Computed values

* BN (F-43m), O on N's site next to a vacancy of N, charge +1, spin 1/2, about Cs symmetry, nucleus: B with 4 N at 1.54 to 1.57 Å, 2.3 Å from the atom with the most spin, mean of 2 alike: HSE06 (remark: this charge is never the stable one) quadrupole coupling eQVzz/h of ¹¹B 0.21 MHz, field-gradient asymmetry η 0.73, net spin on the atom (in its Voronoi cell) 0.011 electrons, net s spin on the atom (in its PAW sphere) 0.003 electrons, net p spin on the atom (in its PAW sphere) 0.002 electrons
* amorphous In-Ga-Zn oxide (In:Ga:Zn = 10:1:1), O atom (bonded to 1 In and 3 Zn; 3.78 Å from the defect) at interstitial H (charge +1; as a hydroxyl; nearest metals In at 2.6 Å, Ga at 2.7 Å, In at 2.7 Å, In at 3.3 Å and In at 3.4 Å): r2SCAN (remark: such values missed their lab check; a learned potential made the glass; includes a lasting rearrangement of the glass) quadrupole coupling C_Q of ¹⁷O -1.78 MHz, field-gradient asymmetry η 0.57
* amorphous In-Zn-O with In:Zn = 1:2, Zn atom (neighbours O at 1.92, 1.97, 2.20 and 2.48 Å; H at 1.66 Å; nearest metal Zn at 2.75 Å; 1.66 Å from the defect) at an O vacancy holding one H (charge +1; as H on metal; the missing O was bonded to 5 Zn; nearest metals Zn at 1.9 Å, Zn at 2.0 Å, Zn at 2.1 Å, Zn at 2.4 Å and Zn at 2.5 Å): HSE06 on r2SCAN geometries (remark: such values missed their lab check; a learned potential made the glass) quadrupole coupling C_Q of ⁶⁷Zn 29.6 MHz, field-gradient asymmetry η 0.45
* product complex of the gas-phase silylation Pt(acac)2 + SiH2Cl2 → Pt(SiHCl2)(acac) + Hacac, singlet; Hacac: acetylacetone (enol), acac: acetylacetonate: ωB97X-D3(BJ) H-O distance (bond that the reaction forms) 0.99 Å, H-O Mayer bond order (bond that the reaction forms) 0.80
* V_O defect in amorphous In-Ga-Zn oxide, In/Ga/Zn = 5/1/3: HSE06 (relaxed in HSE06) + transition-state theory with r2SCAN prefactors (remark: a learned potential made the glass; not checked against measurements) standard deviation over samples of the activation energy of the defect's diffusivity (charge +2, 100 to 400 °C) 0.20 eV
* Mo substitution for Al at the coincidence-lattice interface between NiAl(110) and O-terminated α-quartz SiO2(0001), one solute atom per 1.74 nm², matched at 15:8 surface cells, rotated by 30°, SiO2 strained by 2.9% and 0.8%: r2SCAN (remark: this method missed its lab check; an idealized interface, with no sites tried inside the SiO2; the partner has distorted; the conductor would break within itself first; the fracture surfaces are metastable; the bare oxygen-rich face may have a lower form) Rice-Wang change in the work of separation per solute atom (negative if embrittling) (solute on the NiAl fracture surface) -0.04 eV, change in the work of separation per area (solute on the NiAl fracture surface) 0.00 J/m²
* α-cristobalite SiO2(101) with 4.9 single silanols per nm², band of the Si-O stretch of O bonded to Ge and Si (mixed with the bend of OH bonded to Ge; Ge-O stretch of O bonded to Ge and Si; 2 modes per cell) at the reacting site before the step Ge-O-H* + Hf(NMe2)4 → Ge-O-Hf(NMe2)3* + HNMe2 (earlier: GeCl4 binds at O-H and loses Cl as HCl, then H2O replaces the grafted group's Cl with OH, releasing HCl (three times)), 1.6 nm² cell: rev-vdW-DF2 mean length of the stretching bonds 1.614 Å
* amorphous Ga-Zn-O with Ga:Zn = 1:5, O atom (bonded to 4 Zn; 3.68 Å from the defect) at interstitial H (charge -1; as a hydroxyl; nearest metals Zn at 2.3 Å, Zn at 2.3 Å, Zn at 2.4 Å, Zn at 2.4 Å and Zn at 2.5 Å): r2SCAN (remark: not checked against measurements; a learned potential made the glass; it may ionize in a larger cell; metals trap two of the electrons, and in HSE06 such forms are almost never as stable as charge +1; includes a lasting rearrangement of the glass; without the cell's charged background, about 0.2 eV higher per unit of positive charge; with the core hole its sign may differ) initial-state O 1s binding-energy shift (relative to its element's mean in the defect-free film) 0.29 eV, initial-state O 1s binding-energy shift (relative to the same atom without the defect) -0.14 eV
* GaSb (F-43m) with Si on 3.12% of the Sb sites (5.5×10²⁰ cm⁻³), periodic array of neutral dopants, at the undoped r2SCAN+rVV10 lattice, no spin-orbit coupling: LAK on r2SCAN geometries (remark: the same calculation in HSE06 missed its lab check) calculated change in the band gap on doping (between the host-like band edges) -0.006 eV
* HfZrO4 (Pc), C on O's site next to interstitial H, on the O site with 2 Hf + 1 Zr neighbours at a mean 2.11 Å, net spin 1 μB at charge 0 and 0 μB at charge -1, in a metastable form at charge -1: HSE06 (remark: one charge is never the lowest (negative U); the host also self-traps holes; such energies were too low in their lab check) vertical emission energy if radiative (hole capture at charge -1) 1.67 eV, vertical photoionization energy (hole release from charge 0) 3.92 eV
* Si0.5Ge0.5(100)-(2×1) slab whose dimer atoms each carry one Cl, N atom (bonded to 2 C, and to Ge of the surface) of intact adsorbed pyridine, coverage 0.82 per nm²: r2SCAN on r2SCAN+rVV10 geometries (remark: one random arrangement of the alloy; a bond of the surface opens) Bader charge of N (ground state) -1.38 e
* bromine-passivated Ge(100)-2×1 surface with one bromine atom on each dimer atom, etch step (*Ge)2(*GeBr)GeBr + HF(g) → (*Ge)2GeBrF + *GeHBr (HF breaking the Ge-Ge dimer bond), 1.28 nm² cell: r2SCAN+rVV10 (remark: this method missed its lab check on barriers) activation barrier (from the adsorbed state) 1.83 eV, transition-state energy (relative to the separated reactants) 1.53 eV, reverse barrier 1.05 eV, overall barrier (largest rise from any state to a later one) 1.83 eV
* amorphous In-Ga-Zn oxide (In:Ga:Zn = 4:1:1), O atom (bonded to 1 In, 1 Ga and 2 Zn; 2.85 Å from the defect) at an O vacancy (charge 0; the missing O was bonded to 3 In and 1 Zn; nearest metals In at 1.9 Å, In at 2.2 Å, Zn at 2.5 Å, In at 2.6 Å and Ga at 3.2 Å): HSE06 on r2SCAN geometries (remark: such values missed their lab check; a learned potential made the glass) quadrupole coupling C_Q of ¹⁷O 4.07 MHz
* monoclinic HfO2 (P21/c), Al on Hf's site next to interstitial Cu, charge 0, atom: O with 1 Al at 2.04 Å, 1 Cu at 2.10 Å and 2 Hf at 2.11 to 2.23 Å, 2.0 Å from the defect: PBEsol ΔSCF on r2SCAN geometries (remark: such values missed their lab check) core-level O 1s binding-energy shift (relative to the same site in the perfect crystal) 0.00 eV, core-level O 1s binding-energy shift (relative to the mean over O's sites in the perfect crystal) -0.23 eV
* hexagonal La2O3 (#164), defect pair of an oxygen-site vacancy and a substitutional silicon impurity at the lanthanum site, charge +1, at a 4-fold site of O, C1 but nearly Cs symmetry, local vibrational mode: the 3rd highest of 3, mainly a stretch of O-Si: RPBE at r2SCAN's lattice (remark: its lab check passed, but had no case like this) harmonic wavenumber 609 cm-1
* amorphous In-Ga-Zn oxide (In:Ga:Zn = 5:1:6), Zn atom (bonded to 4 O; 3.63 Å from the defect) at an O vacancy (charge +2; the missing O was bonded to 2 In and 2 Zn; nearest metals In at 2.2 Å, Zn at 2.5 Å, Zn at 2.5 Å, Zn at 2.9 Å and Zn at 3.2 Å): HSE06 on r2SCAN geometries (remark: such values missed their lab check; a learned potential made the glass; includes a lasting rearrangement of the glass) quadrupole coupling C_Q of ⁶⁷Zn -21.0 MHz
* ordered GeSe0.75S0.25 (#2), substitutional iridium impurity at the germanium site, an ordered alloy, on the 2i site with 1 S + 2 Se neighbours at a mean 2.53 Å, with the pure elements as reservoirs: r2SCAN+rVV10 with HSE06 band edges (remark: not checked against measurements) formation energy with Fermi level in mid gap 1.02 eV, most stable charge with Fermi level in mid gap -1 e
* Al2SiO5 (amorphous), reaction Si-O + HCl → Si-Cl + H-O of one molecule with one Si-O bond, at one 1.61 Å bond picked for a low product, with the attacked Si bonded to 4 O, and the leaving O to 1 Si and 1 Al at an angle of 113° to the bond: r2SCAN on r2SCAN+rVV10 geometries (remark: the same calculation in r2SCAN+rVV10 missed its lab check on reaction energies; a learned potential made the glass; other bonds change too; the search is unsure in glasses with a metal; the molecule splits at another bond first) reaction energy (from the free gas and the empty glass, negative if favourable) 0.33 eV
* reaction AlH(hfac)* → Al(hfac)* + H* on Cu(111), hfac: hexafluoroacetylacetonate: harmonic transition-state theory on r2SCAN+rVV10//rev-vdW-DF2 (remark: the same calculation in rev-vdW-DF2 missed its lab check on barriers) log10 of the forward rate constant in s⁻¹ (200 °C) 11.8, log10 of the forward rate constant in s⁻¹ (300 °C) 12.1, log10 of the forward rate constant in s⁻¹ (400 °C) 12.3, log10 of the backward rate constant in s⁻¹ (300 °C, per site at unit coverages) 11.2
* amorphous In-Ga-O with In:Ga = 1:2, O atom (bonded to 1 In and 2 Ga at 1.82 to 2.12 Å) (the higher in coupling of 2 such), defect-free, quenched sample 6: HSE06 on r2SCAN geometries (remark: such values missed their lab check; a learned potential made the glass) quadrupole coupling C_Q of ¹⁷O 5.43 MHz
* Ru2Al3 (#139), vacancy-assisted yttrium migration, on Al's site, paired with a vacancy of Al: r2SCAN (remark: not checked against measurements) solute-vacancy binding energy (positive if they attract) 0.43 eV
* amorphous mixed oxide of indium, gallium and zinc in the atomic proportions 1:1:2, O atom (bonded to 4 Zn; 3.08 Å from the defect) at an O vacancy (charge 0; the missing O was bonded to 2 Ga and 1 Zn; nearest metals Ga at 1.5 Å, Ga at 1.7 Å, Zn at 2.0 Å, Zn at 3.5 Å and Ga at 3.6 Å): r2SCAN (remark: not checked against measurements; a learned potential made the glass; with the core hole its sign may differ) initial-state O 1s binding-energy shift (relative to its element's mean in the defect-free film) 0.15 eV, initial-state O 1s binding-energy shift (relative to the same atom without the defect) 0.14 eV
* aqueous Sn(OH)F2-OSn(OH)3 + F⁻ reaction (Sn–O cleavage, SnO2 cluster model), 3 further explicit waters, etchant at 1 mol/L, an alternative to the lowest path found, a path on which the metal first binds the new group: PBE0-D3(BJ)/SMD//B3LYP-D4 (remark: this method missed its lab check; the metal has fewer neighbors than in many solids, so may react far more easily than its film; the metal may hold too few waters; ωB97M-V's barriers on metals are below measured ones; forms with a further bridge, which can be much lower, were left out) Gibbs energy barrier at 25 °C (largest rise from the reactants or any minimum reached first) 65.0 kJ/mol
* single Sb adatom at a close-packed step of fcc Co(100): transition-state theory on r2SCAN+rVV10 with RPBE's prefactor (remark: this method missed its lab check on barriers) rate per path of hopping on the terrace (25 °C) 19 s⁻¹, rate per path of hopping on the terrace (100 °C) 3200 s⁻¹, rate per path of hopping on the terrace (250 °C) 1.1e+06 s⁻¹, rate per path of hopping on the terrace (400 °C) 2.8e+07 s⁻¹
* amorphous Al2O3 on amorphous In3GaZn2O8, O atom (bonded to 2 Al at 1.74 to 1.78 Å with an angle of 121°; 2.4 Å from the defect's centre; 0.4 Å into the amorphous In3GaZn2O8 from the interface) at C on O's site with added H (charge +5; 0.7 Å into the amorphous In3GaZn2O8 from the interface) in a stack: PBEsol ΔSCF on HSE06 geometries (remark: atoms' shifts narrowly missed their lab check; one small model of the interface; includes a wider rearrangement of the stack; an unsure alignment; atoms move off their sites) core-level O 1s binding-energy shift (relative to the same atom without the defect) -0.71 eV, initial-state part of the O 1s shift (relative to the same atom without the defect) -0.99 eV, final-state (screening) part of the O 1s shift (relative to the same atom without the defect) 0.28 eV
* the reaction Mo(NH3)(CO)4* → Mo(NH2)(CO)4* + H* on Mo/N-terminated β-Mo2N(001): RPBE//rev-vdW-DF2 activation barrier from the adsorbed reactant 1.12 eV
* F-43m CdTe host with aluminum incorporated at 3.12% of the cadmium lattice positions (4.5×10²⁰ cm⁻³), periodic array of neutral dopants, at the undoped r2SCAN+rVV10 lattice, no spin-orbit coupling: LAK on r2SCAN geometries (remark: not checked against measurements) number of free electrons per dopant 1
* Ti_i in Si-rich a-SiN:H with 13 at.% H, mean over cells' lowest sites: PBEsol on r2SCAN geometries (remark: not checked against measurements; the glass is a bond-switching model) transition level above valence band (+1/0) 0.80 eV
* InAs (#216), in tension along [210], other stresses relaxed: PBEsol true tensile stress (at 15% tensile strain) 7.81 GPa, true tensile stress (at 17.5% tensile strain) 8.54 GPa, true tensile stress (at 20% tensile strain) 8.82 GPa, true tensile stress (at 21.2% tensile strain) 8.80 GPa, true tensile stress (at 22.5% tensile strain) 8.42 GPa
* amorphous mixed oxide of indium, gallium and zinc in the atomic proportions 3:2:1, O atom (bonded to 1 In, 1 Ga and 1 Zn at 1.81 to 2.18 Å), defect-free, quenched sample 3: HSE06 on r2SCAN geometries (remark: such values missed their lab check; a learned potential made the glass) quadrupole coupling C_Q of ¹⁷O 2.78 MHz
* V_O + Cl near the interface of amorphous SiO2 on beta-Ga2O3(-201), 1.0 Å into the β-Ga2O3 from interface 1: HSE06 (remark: one site in one model) net spin moment (charge state -1) 0.00 μB, length of the Cl atom's shortest bond, to Ga (charge state -1) 2.220 Å, intrinsic atomic orbital (IAO) charge of the Cl atom (charge state -1) -0.07 e
* GeSe2 (amorphous), reaction Ge-Se + NH3 → Ge-NH2 + H-Se of one molecule with one Ge-Se bond, at the bond with the lowest transition state found: r2SCAN on r2SCAN+rVV10 geometries (remark: barely checked against measurements; a learned potential made the glass; probably about 0.2 eV too low, to judge by coupled cluster on molecules; a higher saddle may lie on the way) activation barrier (from the molecule's lowest state beside the bond) 0.78 eV